crystal; space group; case; method; remark; result
TiNbAl₆; P4/mmm; -; DFT (PBEsol); -; formation energy -0.42 eV/atom
In5BN6; R3; -; MACE-MPA-0 (machine-learned potential); -; bulk modulus 120 GPa
vanadium(IV) telluride; -; 2D sheet, uniaxial ΔL/L_0 = +2.25% along the in-plane direction orthogonal to a shortest lattice vector; DFT-LDA; -; largest spin moment on one atom 0.619 μB
MgAl; Fd3̄m; -; rSCAN; doubtful: it includes the strain energy of another functional's geometry; energy relative to the R-3m order 14.24 meV/atom